First-principles data

crystal & symmetry & functional & remark & formation energy from the elements [eV atom⁻¹] \\
\hline
SrCaTi2O6 & P4/mmm & LDA & doubtful: it includes the strain energy of another functional's geometry & -3.62 \\